| compound | symmetry | system | method | remark | result |
|---|---|---|---|---|---|
| GaN (10-10) surface, otherwise clean | - | reaction CH3* → CH2* + H* (decomposition of an adsorbed fragment; the group's H moves to a surface N atom that is three or more bonds from its site, and its C atom bonds to a surface Ga atom that is two bonds from its site) at two bonded surface atoms (Ga-CH3 and N-H), cell cross-section 1.32 nm² parallel to the surface | r²SCAN+rVV10 | not checked against measurements | ΔrE 0.16 eV |
| a-SiO2 after densification | - | reaction Si-O + H2O → Si-OH + H-O of one molecule with one Si-O bond, for cleavage of one 1.65 Å bond selected for a low transition-state energy, where the attacked Si has 4 O neighbors and the departing O has 2 Si neighbors, with an Si–O–Si angle of 123° | PBE0-D3(BJ) on r²SCAN+rVV10 geometries | the glass is a bond-switching model | computed HOMO–LUMO gap at Γ of the initial molecule-free cell 8.34 eV; computed Eg (supercell, Γ, pre-reaction complex) 7.73 eV; computed band gap Eg at Γ for the transition structure 8.04 eV; computed cell bandgap at the Γ point after the reaction 8.21 eV |
| α-Al2O3 | R-3c, rhombohedral | point defect Ag_Al, charge state -2, off-center Ag, free-carrier scattering neglected, defect concentration 1×10²⁰ cm⁻³ | HSE06 (partly with r²SCAN force constants) + T-matrix and Boltzmann transport | the same calculation in r2SCAN missed its lab check on dopants that give free carriers; the defect's scattering is probably a little low | mean defect scattering rate of 2 THz phonons 4.6 ns⁻¹; mean defect scattering rate of 3 THz phonons 74 ns⁻¹; mean defect scattering rate of 4 THz phonons 360 ns⁻¹; mean defect scattering rate of 6 THz phonons 110 ns⁻¹; mean defect scattering rate of 8 THz phonons 170 ns⁻¹; mean defect scattering rate of 12 THz phonons 220 ns⁻¹ |
| InGaZnO4 | P2/m | Hf on In's site next to Li on Zn's site, with its cations ordered, in its lowest form at each charge | HSEsol | not checked against measurements | defect relaxation volume for q = 0 -3.8 Å³; biaxial strain coefficient of the formation energy, (001) plane, tensile strain positive, charge state q = 0 5 meV/%; strain derivative of the defect formation energy under uniaxial tension along [100], charge state 0 -12 meV/% |
| reaction Ti(N(CH3)2)2Cl2* → Ti(N(CH3)2)Cl2* + N(CH3)2* on N/Ti-terminated TiN(100) | - | - | RPBE//rev-vdW-DF2 | this method puts whole depositions too far uphill | reaction energy with each species adsorbed separately 0.57 eV |
| amorphous TiO2 with 4.1×10¹⁴ OH/cm² | - | reaction O-H* + Ti(NMe2)4 → O-Ti(NMe2)3* + HNMe2 (Ti(NMe2)4 = tetrakis(dimethylamido)titanium) at a full inhibitor layer of butanethiol (bound by BuSH + OH* → C4H9S* + H2O; 2.7 per nm²), cell footprint 1.46 nm² | HSE06-D3(BJ)//r²SCAN+rVV10 | not checked against measurements; a surface atom is drawn up, over an unknown barrier; one patch of a glass that a learned potential made | reaction energy from the separated reactants to the adsorbed products -1.42 eV |
| gaseous Mo(EtCp)(CO)2⁺ | - | singlet, rearranged, cation of: dicarbonyl(ethylcyclopentadienyl)molybdenum | r²SCAN-D4//ωB97X-D3(BJ) | a ground state's spin is unsure | ΔE(singlet → triplet) excluding zero-point energy -0.01 eV |
| one Kr atom on free-standing monolayer h-BN with a six-atom hole (one ring) whose 6 rim atoms each carry one H | - | - | transition-state theory on rev-vdW-DF2 on r²SCAN+rVV10 geometries | not checked against measurements; rough, by a factor of ten or more; no tunnelling | log₁₀ of the per-pore translocation rate in s⁻¹ from gas at 25 °C and 1 bar -27.7; log₁₀ of the per-pore translocation rate in s⁻¹ from gas at 400 °C and 1 bar -9.0 |
| non-crystalline In–Ga–Zn oxide with [In]:[Ga]:[Zn] = 4:2:3 | - | O atom (bonded to 3 In and 1 Zn at 2.04 to 2.34 Å), melt-quench model no. 4, without defects | DFT-r2SCAN | such values missed their lab check; a learned potential made the glass | ¹⁷O QCC (C_Q) -0.72 MHz; EFG tensor asymmetry 0.60 |
| a free-standing (101) film of 5 cation layers cut from tetragonal (P42/nmc) Hf0.5Zr0.5O2 | - | indexed on a 3.6 × 3.6 × 5.2 Å cell, Hf and Zr in alternate planes, with 1 × (O added as a peroxide) on each face per 45 Å² cell | r²SCAN+rVV10 | not checked against measurements | mean bond length of peroxide O bound to 2 cations (at the surface) 2.25 Å; mean Bader charge of peroxide O bound to 2 cations (at the surface) -0.74 e |
| ZrO2:(V,N) in the polar Pca2₁ phase, 12.5% cation-site V and 6.25% anion-site N | - | zero stress, single Zr28V4O60N4 SQS, single domain, axis 1 ∥ long axis, axis 3 ∥ P (fluorite reference) | DFT (LDA) | not checked against measurements; a more distorted form of the stress-free polar phase is lower | e33 piezoelectric coefficient -2.27 C/m2; e31 piezoelectric coefficient -3.21 C/m2; e32 piezoelectric coefficient -2.70 C/m2; e15 piezoelectric coefficient -0.47 C/m2; e24 piezoelectric coefficient 0.80 C/m2 |
| aqueous half-reaction [Sn(OH)2(H2O)4]²⁺ + 2 H⁺ + 2 e⁻ ⇌ [Sn(H2O)5]²⁺ + H2O | - | - | PBE0-D3(BJ)/SMD//B3LYP-D4 with 12 explicit outer waters | the method's mean absolute error on like measurements is 0.19 V | standard-state reduction potential referenced to SHE 0.29 V |
| Si(110), with one H on each top Si atom | - | C atom (in CHF2; bonded to H and 2 F, and to Si of the surface) of reacted CF2 (turned into CHF2 (with H from the slab, on Si)), coverage 0.80 per nm² | r²SCAN ΔSCF on r²SCAN+rVV10 geometries | other products may be lower | C 1s core-electron binding energy (CEBE) from the adsorbate-free substrate's vacuum level on a scale anchored to one measured line 292.90 eV |
| a layer of atomic F on the Si-terminated C54-TiSi2(111) surface | - | axes a < b < c, 10.3 F atoms/nm² | rev-vdW-DF2 | this method missed its lab check on pure metals; the clean surface is partly reconstructed; the layer reconstructs the surface, and other reconstructions may be lower | mean adsorption energy per F atom (F taken from gaseous HF minus ½ H2, negative if exothermic) -1.34 eV |
| 2H-AlN | - | point defect C_Al, charge state -1, off-center C, free-carrier scattering neglected, defect concentration 1×10²⁰ cm⁻³ | HSE06 (partly with r²SCAN force constants) + T-matrix and Boltzmann transport | the same calculation in r2SCAN missed its lab check on dopants that give free carriers; the defect's scattering is probably a little low | κL (⊥ c, 300 K) 179 W m⁻¹ K⁻¹; κL ∥ c at room temperature 171 W m⁻¹ K⁻¹ |
| Ru(0001) surface with a monolayer of hydrogen adsorbed at fcc hollow sites | - | N atom (bonded to 2 C) of intact adsorbed 1,2,4-triazole, 0.99 nm⁻² coverage | RPBE ΔSCF on r²SCAN+rVV10 geometries | not checked against measurements; a charge-transfer final state, so the main line may lie higher | core-level N 1s binding-energy shift (relative to N bonded to 2 C in gaseous triazole, after adding the adsorbate-free surface's work function) -1.05 eV |